First-principles data

DFT-r2SCAN run on BaPdAl2 (space group Cmcm) finished: Re(ε) at 633 nm = -2.5, imaginary part of the dielectric constant at a wavelength of 633 nm = 9.0
DFT-r2SCAN run on B2 LuZn finished: Re(ε) at 633 nm = 0.90, imaginary part of the dielectric constant at a wavelength of 633 nm = 19
DFT-r2SCAN run on SrTiNiP2 (space group I-4m2) finished: Re(ε) at 633 nm = 12, imaginary part of the dielectric constant at a wavelength of 633 nm = 9.4
DFT-r2SCAN run on monoclinic Ta4CSe5 (space group C2/m) finished: Re(ε) at 633 nm = 7.2, imaginary part of the dielectric constant at a wavelength of 633 nm = 15
DFT-r2SCAN run on hexagonal Sr2LaAu6 (space group P6/mmm) finished: Re(ε) at 633 nm = -2.1, imaginary part of the dielectric constant at a wavelength of 633 nm = 11
DFT-r2SCAN run on trigonal Ba3MgTe2O9 (space group P-3m1) finished: Re(ε) at 633 nm = 1.9, imaginary part of the dielectric constant at a wavelength of 633 nm = 1.1
DFT-r2SCAN run on Pd6Au5Te (space group Immm) finished: Re(ε) at 633 nm = -6.8, imaginary part of the dielectric constant at a wavelength of 633 nm = 18
DFT-r2SCAN run on orthorhombic HfNb2Si (space group Cmcm) finished: Re(ε) at 633 nm = 1.8, imaginary part of the dielectric constant at a wavelength of 633 nm = 23
DFT-r2SCAN run on ZrNiB4 (space group Cmmm) finished: Re(ε) at 633 nm = 3.4, imaginary part of the dielectric constant at a wavelength of 633 nm = 16
DFT-r2SCAN run on orthorhombic Nb8Ir (space group Fmmm) finished: Re(ε) at 633 nm = -8.3, imaginary part of the dielectric constant at a wavelength of 633 nm = 34
DFT-r2SCAN run on Sn3Ge (space group P-4m2) finished: Re(ε) at 633 nm = 12, imaginary part of the dielectric constant at a wavelength of 633 nm = 14
DFT-r2SCAN run on Ca2AgAu4Al3 (space group P-4m2) finished: Re(ε) at 633 nm = -16, imaginary part of the dielectric constant at a wavelength of 633 nm = 12
DFT-r2SCAN run on In7GaSn4 (space group C2/m) finished: Re(ε) at 633 nm = -31, imaginary part of the dielectric constant at a wavelength of 633 nm = 22
r2SCAN+rVV10 run on tetragonal Cs2Yb2AsP (space group P4mm) finished: Re(ε) at 633 nm = 5.5, imaginary part of the dielectric constant at a wavelength of 633 nm = 1.0
DFT-r2SCAN run on hexagonal La10Sn3P3 (space group P-62m) finished: Re(ε) at 633 nm = 2.6, imaginary part of the dielectric constant at a wavelength of 633 nm = 15
DFT-r2SCAN run on tetragonal Hf4AlGe7 (space group I-4m2) finished: Re(ε) at 633 nm = 7.1, imaginary part of the dielectric constant at a wavelength of 633 nm = 30
DFT-r2SCAN run on rhombohedral SrNiGe2 (space group R-3m) finished: Re(ε) at 633 nm = 0.00, imaginary part of the dielectric constant at a wavelength of 633 nm = 12
DFT-r2SCAN run on Zr2Al3 (space group P4/m) finished: Re(ε) at 633 nm = 0.73, imaginary part of the dielectric constant at a wavelength of 633 nm = 20
DFT-r2SCAN run on cubic Ca3Ni4Ga4 (space group I-43m) finished: Re(ε) at 633 nm = -1.9, imaginary part of the dielectric constant at a wavelength of 633 nm = 14
DFT-r2SCAN run on tetragonal LiRuAs (space group P4/nmm) finished: Re(ε) at 633 nm = 16, imaginary part of the dielectric constant at a wavelength of 633 nm = 16
DFT-r2SCAN run on Sr2RhPt3Sb4 (space group P-4m2) finished: Re(ε) at 633 nm = -2.5, imaginary part of the dielectric constant at a wavelength of 633 nm = 10
DFT-r2SCAN run on hexagonal TiNbSn (space group P6_3/mmc) finished: Re(ε) at 633 nm = 0.23, imaginary part of the dielectric constant at a wavelength of 633 nm = 23
DFT-r2SCAN run on orthorhombic Er2Al3Ge4 (space group Cmce) finished: Re(ε) at 633 nm = 0.81, imaginary part of the dielectric constant at a wavelength of 633 nm = 36
DFT-r2SCAN run on tetragonal TiVAl2 (space group I4/mmm) finished: Re(ε) at 633 nm = 3.7, imaginary part of the dielectric constant at a wavelength of 633 nm = 22